DFT results

PBEsol at r2SCAN's lattice gives Ge on Ga's site next to O on N's site in wurtzite GaN (space group P63mc) (charge 0, Cs symmetry) a mean distance from O to 3 Ga neighbours (for the defect's O) of 1.892 Å.